- HgAs2O6 (#162): a calculation of effective masses (r²SCAN on HSE06's structure, without spin-orbit coupling) averaged hole mass from the r2SCAN meta-GGA 1.05 mₑ, m*_DOS,e 0.23 mₑ, effective electron mass m_n* in the direction of lowest mass 0.24 mₑ, m*_e along the heaviest axis 0.24 mₑ, CB to CB+1 separation ΔE at the CBM k-point 4.21 eV, DOS effective mass m_d* for holes 7.03 mₑ
- RbH (#63): a calculation of effective masses (r²SCAN on HSE06's structure, without spin-orbit coupling) averaged hole mass from the r2SCAN meta-GGA 1.37 mₑ, m*_DOS,e 0.76 mₑ, effective electron mass m_n* in the direction of lowest mass 0.42 mₑ, m*_e along the heaviest axis 0.59 mₑ, CB to CB+1 separation ΔE at the CBM k-point 0.00 eV, DOS effective mass m_d* for holes 2.35 mₑ
- MgBe2As2 (#164): a calculation of effective masses (r²SCAN on HSE06's structure, without spin-orbit coupling) averaged hole mass from the r2SCAN meta-GGA 0.59 mₑ, m*_DOS,e 0.50 mₑ, effective electron mass m_n* in the direction of lowest mass 0.24 mₑ, m*_e along the heaviest axis 0.37 mₑ, CB to CB+1 separation ΔE at the CBM k-point 5.00 eV, DOS effective mass m_d* for holes 1.04 mₑ
- YAgSe2 (#156): a calculation of effective masses (r²SCAN on HSE06's structure, without spin-orbit coupling) averaged hole mass from the r2SCAN meta-GGA 0.81 mₑ, m*_DOS,e 2.61 mₑ, effective electron mass m_n* in the direction of lowest mass 0.72 mₑ, m*_e along the heaviest axis 1.84 mₑ, CB to CB+1 separation ΔE at the CBM k-point 1.74 eV, DOS effective mass m_d* for holes 2.73 mₑ
- RbAcO2 (#194): a calculation of effective masses (r²SCAN on HSE06's structure, without spin-orbit coupling) averaged hole mass from the r2SCAN meta-GGA 2.97 mₑ, m*_DOS,e 0.41 mₑ, effective electron mass m_n* in the direction of lowest mass 0.40 mₑ, m*_e along the heaviest axis 0.46 mₑ, CB to CB+1 separation ΔE at the CBM k-point 0.89 eV, DOS effective mass m_d* for holes 8.08 mₑ
- B3PS2 (#160): a calculation of effective masses (r²SCAN on HSE06's structure, without spin-orbit coupling) averaged hole mass from the r2SCAN meta-GGA 0.85 mₑ, m*_DOS,e 4.64 mₑ, effective electron mass m_n* in the direction of lowest mass 0.29 mₑ, CB to CB+1 separation ΔE at the CBM k-point 0.89 eV, DOS effective mass m_d* for holes 1.70 mₑ, hole effective mass in the lightest direction 0.43 mₑ
- Na2InGaO4 (#82): a calculation of effective masses (r²SCAN on HSE06's structure, without spin-orbit coupling) averaged hole mass from the r2SCAN meta-GGA 2.33 mₑ, m*_DOS,e 0.35 mₑ, effective electron mass m_n* in the direction of lowest mass 0.33 mₑ, m*_e along the heaviest axis 0.38 mₑ, CB to CB+1 separation ΔE at the CBM k-point 4.68 eV, DOS effective mass m_d* for holes 2.29 mₑ
- M'-YTaO4 (P2/c): a calculation of effective masses (r²SCAN on HSE06's structure, without spin-orbit coupling) averaged hole mass from the r2SCAN meta-GGA 2.47 mₑ, m*_DOS,e 3.08 mₑ, effective electron mass m_n* in the direction of lowest mass 1.22 mₑ, m*_e along the heaviest axis 2.60 mₑ, CB to CB+1 separation ΔE at the CBM k-point 0.56 eV, DOS effective mass m_d* for holes 2.59 mₑ
- Mg3GaN3 (#160): a calculation of effective masses (r²SCAN on HSE06's structure, without spin-orbit coupling) averaged hole mass from the r2SCAN meta-GGA 4.10 mₑ, m*_DOS,e 0.19 mₑ, effective electron mass m_n* in the direction of lowest mass 0.18 mₑ, m*_e along the heaviest axis 0.21 mₑ, CB to CB+1 separation ΔE at the CBM k-point 2.76 eV, DOS effective mass m_d* for holes 9.25 mₑ
- Ba2CdWO6 (#87): a calculation of effective masses (r²SCAN on HSE06's structure, without spin-orbit coupling) averaged hole mass from the r2SCAN meta-GGA 1.01 mₑ, m*_DOS,e 3.36 mₑ, effective electron mass m_n* in the direction of lowest mass 1.82 mₑ, m*_e along the heaviest axis 2.12 mₑ, CB to CB+1 separation ΔE at the CBM k-point 0.58 eV, DOS effective mass m_d* for holes 9.40 mₑ
- Tl2TeO3 (#143): a calculation of effective masses (r²SCAN on HSE06's structure, without spin-orbit coupling) averaged hole mass from the r2SCAN meta-GGA 0.73 mₑ, m*_DOS,e 1.71 mₑ, effective electron mass m_n* in the direction of lowest mass 0.58 mₑ, m*_e along the heaviest axis 1.52 mₑ, CB to CB+1 separation ΔE at the CBM k-point 1.55 eV, DOS effective mass m_d* for holes 0.74 mₑ
- RbHS (#11): a calculation of effective masses (r²SCAN on HSE06's structure, without spin-orbit coupling) averaged hole mass from the r2SCAN meta-GGA 2.17 mₑ, m*_DOS,e 0.41 mₑ, effective electron mass m_n* in the direction of lowest mass 0.39 mₑ, m*_e along the heaviest axis 0.48 mₑ, CB to CB+1 separation ΔE at the CBM k-point 0.66 eV, DOS effective mass m_d* for holes 2.37 mₑ